Computed values

HSE06 hybrid DFT run on β-Ga2O3 (C2/m), Li on Ga's site next to S on O's site, charge -1, spin 1/2, on the Ga site with 4 O at a mean 1.84 Å and the O site with 3 Ga at a mean 1.91 Å, about Cs symmetry, nucleus: Ga with 4 O at 1.83 to 1.87 Å, 3.29 Å from the atom with the most spin, mean of 2 alike (remark: this charge is never the stable one; the isotropic part lacks core polarization) finished: smallest-magnitude principal value of the ⁶⁹Ga hyperfine tensor = -11.1 MHz, ⁶⁹Ga principal hyperfine coupling constant (second largest in magnitude) = -11.9 MHz, largest-magnitude principal value of the ⁶⁹Ga hyperfine tensor = -12.2 MHz
HSE06 hybrid DFT run on wurtzite GaN (P63mc), Nb on Ga's site, charge +1, spin 1/2, about C1 symmetry, nucleus: Ga with 4 N at 1.92 to 1.97 Å, 3.24 Å from the atom with the most spin (remark: the isotropic part lacks core polarization) finished: smallest-magnitude principal value of the ⁶⁹Ga hyperfine tensor = 77.5 MHz, ⁶⁹Ga principal hyperfine coupling constant (second largest in magnitude) = 77.8 MHz, largest-magnitude principal value of the ⁶⁹Ga hyperfine tensor = 89.2 MHz